Relaxed structures from a DFT study of interstitial H at the perfect 60° dislocation in C (Fd-3m)

They can include metastable forms and reference structures, such as a clean host or a free molecule. Learned potentials proposed many of the starting structures, and made any amorphous part.

The defect in the dipole's cell (C576H, net moment 1 μB), relaxed in r2SCAN:
577
Lattice="12.0139 -12.4428 -0.6618 14.2418 12.4428 0.4701 0 0 10.0687" pbc="T T T"
C 17.05 0.344 -0.057
C 12.98 -10.642 0.023
C 14.508 -10.135 0.042
C 10.178 -2.404 0.029
C 14.495 -2.339 0.023
C 11.554 -1.85 -0.009
C 15.923 -1.786 0.029
C 15.685 -0.229 -0.048
C 10.144 -10.103 0.056
C 10.249 -8.561 0.096
C 14.615 -8.583 0.075
C 11.709 -8.05 0.079
C 16.134 -8.087 0.108
C 11.744 -6.507 0.09
C 16.151 -6.503 0.114
C 8.885 -6.012 0.145
C 13.196 -5.985 0.081
C 8.872 -4.51 0.13
C 13.163 -4.43 0.065
C 17.614 -4.36 0.138
C 10.268 -3.951 0.08
C 14.603 -3.898 0.065
C 7.423 -2.123 0.14
C 7.451 -6.497 0.218
C 17.643 -5.971 0.154
C 19.115 -3.779 0.185
C 19.053 -2.153 0.17
C 7.206 -0.683 0.197
C 6.018 -4.048 0.324
C 20.798 -1.663 0.319
C 4.585 -4.478 0.391
C 6.042 -2.591 0.358
C 25.502 -0.261 0.43
C 21.113 -0.121 0.385
C 22.669 0.314 0.434
C 3.331 -1.869 0.52
C 22.922 1.86 0.54
C 3.572 -0.316 0.63
C 0.762 0.254 0.635
C 5.083 0.116 0.694
C 20.226 2.559 0.702
C 20.242 4.022 0.735
C 21.674 4.458 0.668
C 5.44 1.659 0.754
C 18.809 6.478 0.838
C 18.874 2.041 0.907
C 7.201 2.149 0.905
C 7.14 3.775 0.884
C 8.642 4.355 0.931
C 17.394 4.481 0.92
C 8.614 5.968 0.914
C 17.379 5.989 0.907
C 10.333 1.78 1.044
C 11.76 2.333 1.045
C 16.084 2.39 1.032
C 11.653 3.892 1.002
C 15.993 3.935 0.979
C 13.095 4.423 0.999
C 13.063 5.977 0.983
C 10.106 6.498 0.953
C 14.515 6.497 0.972
C 14.551 8.04 0.983
C 10.125 8.083 0.96
C 11.646 8.577 0.991
C 16.011 8.55 0.964
C 11.754 10.129 1.025
C 16.114 10.093 1.005
C 13.284 10.635 1.042
C 9.233 -0.341 1.146
C 10.586 0.222 1.132
C 14.704 1.84 1.073
C 13.515 -0.264 1.183
C 14.908 0.281 1.17
C 10.812 -10.628 1.291
C 12.302 -10.117 1.293
C 12.412 -8.569 1.327
C 13.899 -8.057 1.333
C 13.929 -6.501 1.342
C 10.999 -4.454 1.339
C 15.369 -4.409 1.342
C 12.415 -3.918 1.315
C 12.311 -2.363 1.269
C 16.737 -2.287 1.329
C 9.447 -1.921 1.284
C 13.716 -1.824 1.255
C 17.895 -0.142 1.263
C 19.1 0.64 1.252
C 9.562 -8.035 1.376
C 9.594 -6.516 1.389
C 18.393 -6.503 1.439
C 11.025 -5.993 1.355
C 15.405 -5.981 1.358
C 8.167 -4.052 1.416
C 16.837 -3.857 1.366
C 8.13 -2.585 1.358
C 18.22 -1.682 1.363
C 6.732 -6.007 1.518
C 6.737 -4.531 1.531
C 19.876 -4.317 1.478
C 21.408 -3.82 1.547
C 21.487 -2.246 1.581
C 23.086 -1.774 1.627
C 3.893 -3.945 1.687
C 3.961 -2.428 1.737
C 5.365 -2.014 1.7
C 23.321 -0.231 1.678
C 24.844 0.267 1.699
C 20.527 0.518 1.673
C 22.288 2.414 1.841
C 7.131 -0.624 1.897
C 5.663 -0.499 1.934
C 1.422 -0.276 1.884
C 2.944 0.225 1.909
C 20.869 2.002 1.884
C 22.364 3.932 1.889
C 3.177 1.767 1.96
C 4.772 2.238 2.009
C 4.851 3.814 2.041
C 19.527 4.505 2.047
C 6.382 4.31 2.11
C 19.528 5.985 2.058
C 7.865 6.497 2.147
C 8.037 1.681 2.227
C 18.163 2.486 2.227
C 9.42 3.852 2.22
C 18.113 3.996 2.167
C 10.887 4.403 2.241
C 15.259 4.444 2.237
C 10.853 5.976 2.225
C 15.233 5.983 2.221
C 12.33 6.494 2.239
C 16.665 6.505 2.183
C 16.697 8.023 2.198
C 12.361 8.05 2.248
C 8.34 0.149 2.302
C 12.537 1.817 2.33
C 16.83 1.891 2.303
C 9.518 2.283 2.26
C 13.943 2.355 2.312
C 13.841 3.91 2.265
C 13.85 8.561 2.253
C 13.962 10.109 2.287
C 15.453 10.62 2.288
C 11.347 -0.289 2.425
C 12.736 0.255 2.41
C 12.979 -10.642 2.539
C 14.496 -2.339 2.54
C 11.555 -1.851 2.512
C 15.927 -1.788 2.546
C 15.703 -0.233 2.472
C 17.089 0.339 2.468
C 10.15 -10.102 2.571
C 14.506 -10.134 2.558
C 10.252 -8.56 2.612
C 14.614 -8.582 2.591
C 16.133 -8.086 2.625
C 11.711 -8.05 2.596
C 11.745 -6.506 2.606
C 16.151 -6.503 2.631
C 13.196 -5.985 2.598
C 13.163 -4.43 2.582
C 10.269 -3.952 2.602
C 14.604 -3.899 2.582
C 10.18 -2.405 2.55
C 7.385 -2.044 2.57
C 7.451 -6.499 2.738
C 8.887 -6.015 2.671
C 17.643 -5.972 2.672
C 8.874 -4.517 2.657
C 17.614 -4.362 2.655
C 19.117 -3.781 2.703
C 19.055 -2.156 2.687
C 6.021 -4.027 2.835
C 20.805 -1.666 2.836
C 4.588 -4.466 2.905
C 6.04 -2.553 2.859
C 25.506 -0.262 2.944
C 21.124 -0.124 2.899
C 22.681 0.313 2.947
C 3.339 -1.869 3.043
C 22.932 1.862 3.056
C 3.597 -0.322 3.163
C 5.184 0.117 3.231
C 0.76 0.254 3.151
C 20.223 2.548 3.235
C 21.674 4.457 3.187
C 5.473 1.66 3.276
C 20.24 4.02 3.257
C 7.197 2.143 3.423
C 7.142 3.775 3.404
C 8.642 4.354 3.449
C 17.385 4.506 3.43
C 8.615 5.967 3.432
C 17.374 6.005 3.418
C 18.81 6.489 3.352
C 18.875 2.035 3.518
C 16.075 2.396 3.544
C 11.651 3.891 3.518
C 15.988 3.943 3.491
C 13.093 4.422 3.516
C 13.062 5.977 3.5
C 10.107 6.497 3.471
C 14.515 6.497 3.489
C 14.551 8.041 3.5
C 10.127 8.081 3.477
C 11.647 8.576 3.508
C 16.012 8.551 3.482
C 11.758 10.127 3.54
C 16.117 10.093 3.526
C 10.539 0.221 3.637
C 10.322 1.777 3.559
C 14.698 1.843 3.585
C 11.755 2.33 3.562
C 13.285 10.634 3.557
C 9.145 -0.361 3.654
C 13.512 -0.262 3.692
C 14.9 0.281 3.679
C 10.816 -10.628 3.809
C 12.304 -10.117 3.811
C 12.413 -8.569 3.844
C 12.417 -3.918 3.832
C 12.312 -2.363 3.786
C 16.733 -2.292 3.845
C 9.427 -1.906 3.792
C 13.715 -1.825 3.771
C 17.906 -0.159 3.803
C 13.9 -8.057 3.851
C 9.567 -8.034 3.894
C 9.598 -6.519 3.907
C 13.929 -6.501 3.86
C 11.027 -5.993 3.873
C 15.405 -5.982 3.876
C 11.001 -4.454 3.856
C 15.368 -4.41 3.86
C 8.148 -4.013 3.918
C 16.835 -3.859 3.884
C 8.094 -2.5 3.859
C 18.214 -1.69 3.88
C 18.393 -6.502 3.957
C 6.733 -5.997 4.031
C 6.734 -4.519 4.043
C 19.877 -4.315 3.995
C 21.411 -3.821 4.064
C 21.497 -2.248 4.097
C 23.095 -1.775 4.142
C 3.9 -3.94 4.206
C 5.409 -2.006 4.226
C 23.339 -0.232 4.192
C 24.852 0.267 4.214
C 20.612 0.493 4.17
C 19.129 0.612 4.195
C 3.982 -2.42 4.259
C 1.418 -0.275 4.396
C 2.934 0.224 4.418
C 20.9 2.009 4.394
C 22.306 2.42 4.357
C 22.371 3.936 4.405
C 5.759 -0.532 4.513
C 3.175 1.768 4.472
C 4.773 2.242 4.523
C 4.851 3.816 4.556
C 6.382 4.313 4.627
C 19.522 4.524 4.558
C 19.528 5.998 4.572
C 18.128 2.579 4.723
C 9.418 3.848 4.738
C 18.091 4.046 4.67
C 10.853 5.975 4.743
C 15.233 5.986 4.738
C 7.865 6.498 4.665
C 16.665 6.509 4.702
C 16.7 8.028 4.717
C 8.037 1.659 4.756
C 12.534 1.818 4.845
C 16.808 1.915 4.809
C 9.517 2.275 4.779
C 13.939 2.356 4.828
C 13.839 3.911 4.781
C 10.886 4.401 4.759
C 15.257 4.447 4.754
C 12.33 6.493 4.757
C 12.362 8.049 4.766
C 13.85 8.561 4.77
C 13.962 10.108 4.804
C 15.45 10.619 4.804
C 11.343 -0.29 4.934
C 8.393 0.107 4.891
C 12.733 0.256 4.918
C 11.553 -1.85 5.025
C 15.662 -0.229 4.97
C 17.017 0.335 4.955
C 12.982 -10.642 5.058
C 10.154 -10.101 5.091
C 14.509 -10.135 5.076
C 10.254 -8.559 5.13
C 14.615 -8.583 5.109
C 16.134 -8.087 5.142
C 11.712 -8.049 5.114
C 11.745 -6.506 5.124
C 16.151 -6.503 5.149
C 13.196 -5.984 5.116
C 13.162 -4.431 5.099
C 10.269 -3.949 5.114
C 14.602 -3.899 5.099
C 10.177 -2.403 5.063
C 14.492 -2.34 5.056
C 15.918 -1.787 5.059
C 8.886 -6.009 5.18
C 17.643 -5.971 5.189
C 8.873 -4.508 5.164
C 17.614 -4.359 5.173
C 19.118 -3.778 5.221
C 19.051 -2.153 5.2
C 7.423 -2.122 5.175
C 7.206 -0.682 5.231
C 7.453 -6.491 5.252
C 20.833 -1.661 5.349
C 4.585 -4.473 5.425
C 6.018 -4.045 5.358
C 6.042 -2.589 5.392
C 21.201 -0.12 5.4
C 25.508 -0.262 5.464
C 22.709 0.31 5.465
C 3.331 -1.869 5.555
C 22.939 1.862 5.574
C 3.571 -0.316 5.665
C 5.082 0.116 5.729
C 0.765 0.253 5.67
C 20.223 2.586 5.727
C 21.678 4.467 5.7
C 5.44 1.659 5.788
C 20.244 4.042 5.764
C 19.052 0.679 5.858
C 7.202 2.149 5.939
C 18.839 2.121 5.932
C 7.14 3.775 5.919
C 8.615 5.968 5.949
C 17.372 6.006 5.943
C 18.807 6.486 5.872
C 11.653 3.893 6.036
C 15.985 3.946 6.011
C 8.642 4.355 5.966
C 13.094 4.424 6.034
C 17.382 4.509 5.954
C 13.062 5.977 6.018
C 10.108 6.498 5.989
C 14.515 6.498 6.007
C 14.551 8.041 6.017
C 10.127 8.081 5.995
C 11.648 8.576 6.026
C 16.01 8.551 6
C 16.114 10.093 6.04
C 10.332 1.781 6.079
C 14.694 1.845 6.103
C 11.759 2.334 6.08
C 16.069 2.4 6.061
C 11.76 10.127 6.059
C 13.287 10.634 6.076
C 9.233 -0.341 6.18
C 13.507 -0.262 6.213
C 17.854 -0.108 6.24
C 10.585 0.223 6.166
C 14.893 0.284 6.196
C 10.816 -10.628 6.328
C 12.303 -10.116 6.329
C 12.415 -3.918 6.349
C 12.31 -2.363 6.303
C 9.447 -1.92 6.319
C 13.714 -1.824 6.288
C 12.413 -8.569 6.362
C 13.9 -8.057 6.368
C 9.563 -8.034 6.409
C 9.594 -6.515 6.423
C 13.93 -6.5 6.377
C 11.026 -5.992 6.39
C 15.406 -5.98 6.393
C 10.999 -4.453 6.374
C 15.369 -4.406 6.377
C 16.838 -3.852 6.4
C 8.13 -2.584 6.393
C 16.734 -2.278 6.359
C 18.214 -1.659 6.382
C 18.394 -6.501 6.474
C 19.876 -4.312 6.513
C 8.167 -4.051 6.451
C 6.732 -6.003 6.552
C 6.738 -4.529 6.565
C 21.41 -3.818 6.582
C 21.496 -2.244 6.615
C 20.555 0.53 6.597
C 3.892 -3.945 6.723
C 5.364 -2.014 6.736
C 23.095 -1.774 6.662
C 23.341 -0.231 6.714
C 24.851 0.267 6.737
C 3.961 -2.427 6.773
C 7.131 -0.624 6.932
C 1.422 -0.276 6.92
C 2.944 0.224 6.945
C 20.864 2.004 6.89
C 22.288 2.416 6.866
C 22.365 3.934 6.919
C 5.663 -0.499 6.969
C 3.177 1.767 6.995
C 4.772 2.238 7.044
C 4.852 3.814 7.075
C 6.382 4.311 7.144
C 19.525 4.516 7.076
C 19.527 5.992 7.092
C 18.15 2.523 7.225
C 18.104 4.018 7.188
C 7.865 6.499 7.182
C 16.664 6.507 7.222
C 16.697 8.025 7.237
C 8.34 0.149 7.337
C 8.037 1.681 7.262
C 16.816 1.909 7.324
C 9.519 2.283 7.295
C 13.94 2.356 7.347
C 9.42 3.852 7.255
C 13.839 3.911 7.3
C 10.887 4.403 7.277
C 15.257 4.446 7.274
C 10.853 5.976 7.261
C 15.232 5.984 7.258
C 12.33 6.494 7.275
C 12.362 8.05 7.284
C 13.851 8.561 7.289
C 13.963 10.108 7.323
C 15.453 10.619 7.324
C 12.736 0.256 7.445
C 12.536 1.818 7.365
C 11.555 -1.851 7.547
C 11.347 -0.289 7.46
C 15.688 -0.224 7.486
C 17.059 0.359 7.47
C 12.979 -10.641 7.575
C 10.146 -10.101 7.605
C 14.506 -10.134 7.594
C 10.25 -8.56 7.646
C 14.614 -8.582 7.626
C 11.71 -8.05 7.631
C 11.745 -6.506 7.641
C 13.196 -5.984 7.632
C 13.163 -4.43 7.616
C 10.269 -3.952 7.637
C 14.604 -3.897 7.616
C 10.18 -2.405 7.585
C 14.496 -2.337 7.573
C 7.385 -2.044 7.605
C 15.924 -1.781 7.575
C 16.134 -8.086 7.659
C 16.151 -6.502 7.665
C 8.886 -6.016 7.706
C 17.643 -5.97 7.706
C 8.874 -4.517 7.692
C 17.614 -4.356 7.689
C 19.114 -3.772 7.736
C 19.049 -2.134 7.719
H 19.259 0.185 7.701
C 7.451 -6.499 7.771
C 4.588 -4.467 7.941
C 6.021 -4.028 7.871
C 6.04 -2.553 7.894
C 20.811 -1.653 7.864
C 21.14 -0.111 7.912
C 25.504 -0.261 7.983
C 22.679 0.316 7.974
C 3.339 -1.87 8.079
C 22.923 1.862 8.087
C 3.597 -0.323 8.198
C 0.759 0.254 8.188
C 20.219 2.554 8.245
C 21.674 4.457 8.218
C 5.184 0.117 8.266
C 5.473 1.66 8.311
C 20.241 4.021 8.282
C 18.859 2.05 8.448
C 7.142 3.775 8.439
C 18.81 6.486 8.389
C 7.197 2.143 8.457
C 15.99 3.94 8.528
C 8.642 4.355 8.484
C 17.39 4.495 8.469
C 8.615 5.968 8.466
C 13.062 5.976 8.536
C 17.377 5.998 8.458
C 10.107 6.498 8.506
C 14.515 6.497 8.525
C 14.551 8.041 8.536
C 10.126 8.083 8.513
C 16.012 8.55 8.519
C 11.647 8.576 8.544
C 10.323 1.777 8.594
C 14.701 1.844 8.621
C 11.756 2.33 8.597
C 16.078 2.396 8.579
C 11.651 3.89 8.554
C 13.094 4.422 8.552
C 11.757 10.128 8.578
C 16.117 10.093 8.562
C 13.285 10.634 8.595
C 9.145 -0.362 8.689
C 13.519 -0.262 8.73
C 10.54 0.221 8.672
C 14.908 0.284 8.714
C 19.088 0.593 8.654
C 10.809 -10.628 8.844
C 12.301 -10.117 8.845
C 12.314 -2.363 8.821
C 9.428 -1.907 8.827
C 13.718 -1.823 8.806
C 17.84 -0.132 8.84
C 12.411 -8.569 8.879
C 13.899 -8.057 8.885
C 9.562 -8.038 8.928
C 9.595 -6.521 8.941
C 13.929 -6.501 8.894
C 11.026 -5.994 8.908
C 15.405 -5.981 8.91
C 11.001 -4.455 8.891
C 15.369 -4.408 8.894
C 12.417 -3.918 8.867
C 16.835 -3.855 8.917
C 8.094 -2.501 8.894
C 16.732 -2.286 8.88
C 18.203 -1.673 8.917
C 18.393 -6.501 8.99
C 19.875 -4.311 9.028
C 8.148 -4.015 8.953
C 6.732 -6.003 9.066
C 6.734 -4.523 9.077
C 21.407 -3.816 9.097
C 21.488 -2.239 9.132
C 3.9 -3.943 9.241
C 23.085 -1.772 9.179
C 23.316 -0.23 9.231
C 20.538 0.518 9.205
C 3.982 -2.422 9.294
C 5.409 -2.007 9.261
C 24.841 0.268 9.253
C 1.418 -0.275 9.431
C 20.868 2 9.425
C 22.286 2.412 9.388
C 22.364 3.93 9.438
C 5.759 -0.533 9.547
C 2.934 0.225 9.453
C 3.175 1.768 9.506
C 4.773 2.242 9.557
C 4.851 3.816 9.59
C 19.526 4.507 9.593
C 19.528 5.987 9.608
C 18.156 2.504 9.742
C 18.109 4.002 9.706
C 6.382 4.313 9.661
C 7.864 6.5 9.698
C 16.669 6.501 9.739
C 8.037 1.658 9.79
C 16.82 1.899 9.848
C 9.517 2.275 9.813
C 9.418 3.848 9.772
C 13.842 3.909 9.818
C 10.887 4.401 9.794
C 15.261 4.442 9.791
C 10.852 5.975 9.777
C 15.235 5.982 9.775
C 12.329 6.493 9.792
C 12.361 8.05 9.801
C 16.701 8.024 9.753
C 13.849 8.561 9.805
C 13.961 10.108 9.84
C 15.449 10.62 9.839
C 8.393 0.106 9.925
C 12.538 1.817 9.881
C 13.945 2.354 9.864
C 11.347 -0.29 9.969
C 12.738 0.256 9.954
